First-principles data

DFT-r2SCAN predicts that cobalt replacing calcium (Co_Ca) in cubic CaF₂ (remark: this charge state isn't settled) has a nearest-neighbour Co–F distance, charge state -3 of 2.48 Å and a cobalt displacement from the lattice site in the -3 charge state of 1.03 Å.